monoclinic Ca<sub>2</sub>Cu<sub>4</sub>Te<sub>3</sub>Se (No. 8) was studied in mBJ, where its orientationally averaged effective hole mass (harmonic average) equals 0.377 mₑ.

Within HLE17, CaMg3Sb2N6 (P1) (remark: doubtful) is found to have an orientationally averaged effective hole mass (harmonic average) of 4.271 mₑ.

Within DFT-r2SCAN, rhombohedral BaB<sub>2</sub>HfO<sub>6</sub> (No. 148) (remark: doubtful: two programs disagree under PBEsol) is found to have an orientationally averaged effective hole mass (harmonic average) of 3.357 mₑ.

Within OFR2, monoclinic Sc<sub>4</sub>TeSe<sub>5</sub> (No. 5) is found to have an orientationally averaged effective hole mass (harmonic average) of 0.382 mₑ and an alloy formation enthalpy from the R-3c parent compounds Sc<sub>2</sub>Se<sub>3</sub> and Sc<sub>2</sub>Te<sub>3</sub> of 15.10 meV atom⁻¹.